Simulation summary

Formula; Space group; System; Functional; Remark; Substitutional energy [eV]
rock salt LaP; -; Ba_La, 1 in 16; PET-MAD-S 1.6 (machine-learned potential); -; 1.62
Ti2TaVSi4; Pmm2; Zr substituting for V, 1 in 4; DFT (PBE); -; -0.30
Cd3SeS2; Imm2; Br substituting for S, 1 in 10; DFT-LDA; doubtful: it includes the strain energy of another functional's geometry; 0.71
trigonal Ga₄Te₂SeS; P3m1; Ge_Ga (site 1 of 4), 1 in 16; PET-OMAD-S (machine-learned potential); doubtful: it includes the strain energy of another functional's geometry; 0.99
tetragonal Ta₂WRu; P4/mmm; Hf_Ta, 1 in 16; DFT (PBEsol); -; -0.21
Ga3AlN3As; P3m1; O substituting for N (site 3 of 3), 1 in 12; DFT (PBEsol); doubtful: it includes the strain energy of another functional's geometry; -1.15
monoclinic GeSi₂O₆; C2; In_Si, 1 in 8; MACE-MPA-0 (machine-learned potential); -; 6.06
rhombohedral CdSnSb₂; R3m; P_Sb (next to 1 Cd and 3 Sn), 1 in 14; PBE+D3; doubtful: it includes the strain energy of another functional's geometry; 0.29